Computed values

Crystal, System, Theory, Remark, ΔE‡_elec(gas) contribution to ΔG‡ (25 °C) [kJ mol⁻¹], Contribution of implicit solvation to the free energy of activation at 25 °C [kJ mol⁻¹], Zero-point energy contribution to the Gibbs free energy of activation at 25 °C [kJ mol⁻¹], Thermal enthalpy component of the free energy barrier at 25 °C [kJ mol⁻¹], −TΔS contribution to ΔG‡ at 25 °C [kJ mol⁻¹]
"attack of the HO2⁻ anion on the Si-N bond of the silicon nitride model cluster Si(NH2)F2-NHSiH3 in aqueous solution, cleaving it with the O-O bond of the anion preserved", "extra explicit waters: 3, etchant: 1 M, mechanism: associative", ωB97M-V/SMD//B3LYP-D4, this method missed its lab check; ωB97M-V's Si-N barriers are far below those from measured etch rates, 75.7, -29.3, -12.4, -2.3, 4.5
F⁻ attack on a TaO(OH)2-OTaO(OH)2 cluster representing Ta2O5 with Ta–O bond rupture in aqueous medium, "1 extra explicit water, etchant concentration 1 mol dm⁻³, route on which the metal binds the new group first", ωB97M-V/SMD//B3LYP-D4, "this method missed its lab check; the metal has fewer neighbors than in many solids, so may react far more easily than its film; the metal may hold too few waters; with so few waters the barrier may be far off; ωB97M-V's barriers on metals are below measured ones; forms with a further bridge, which can be much lower, were left out", 74.1, -25.4, -3.0, -1.9, 3.2
acid-mediated hydrolysis of the silicon–bromine bond by aqueous H3O⁺ on a halogen-etched silicon surface modeled as a Si(SiH3)3–Br cluster, "associative path, 1 extra explicit water, 1 M etchant", ωB97M-V/SMD//B3LYP-D4, "this method missed its lab check; rough, as its top isn't a saddle; with so few waters the barrier may be far off", 92.9, -33.1, 11.3, -0.5, 45.5
oxidative attack of H2SO5 on the Si–Si bond of SiH2(OH)–SiH3 (a cluster representing silicon) in water, "+3 explicit H2O, [preassociated etchant] = 1 M, stepwise oxidation", ωB97M-V/SMD//B3LYP-D4, this method missed its lab check, 118.3, -81.6, 1.9, 1.5, 46.6
"aqueous Hf(OH)F2-OHf(OH)3 + H3PO4 reaction (Hf–O cleavage, HfO2 cluster model)", "1 M etchant, 3 more waters treated explicitly, bond from the metal to the incoming group forms first", ωB97M-V/SMD//B3LYP-D4, "this method missed its lab check; the metal has fewer neighbors than in many solids, so may react far more easily than its film; the metal may hold too few waters; ωB97M-V's barriers on metals are below measured ones; forms with a further bridge, which can be much lower, were left out", 129.8, -90.9, 5.9, -9.6, 21.3
aqueous oxidation of the Si-B bond of SiH2(OH)-BH3⁻ (a cluster model of boron-doped silicon) by H2O2 with HCl, "+3 explicit H2O, [preassociated etchant] = 1 M, one-step oxidation", ωB97M-V/SMD//B3LYP-D4, this method missed its lab check; another of the molecules may react from a side branch more easily; a lower path may exist, 142.0, -20.4, -8.9, -3.0, 8.6
"aqueous-phase rupture of the Ti–N linkage in Ti(OH)3-NHTi(OH)3, a molecular model of surface-oxidised titanium nitride, by HF together with H3O⁺", "1 M pre-complexed etchant, +3 explicit H2O, new metal-ligand bond forms first", ωB97M-V/SMD//B3LYP-D4, "this method missed its lab check; the metal has fewer neighbors than in many solids, so may react far more easily than its film; the metal may hold too few waters; ωB97M-V's barriers on metals are below measured ones; forms with a further bridge, which can be much lower, were left out", 92.6, -45.6, -5.2, -4.1, 9.2
aqueous-phase oxidation of the Si-Si bond of SiF3-SiF3 (Si cluster model) by HO2⁻, "3 more waters included explicitly, 1 mol dm⁻³ etchant, oxidation proceeds stepwise", ωB97M-V/SMD//B3LYP-D4, this method missed its lab check, 62.5, -32.3, -2.8, -3.0, 7.9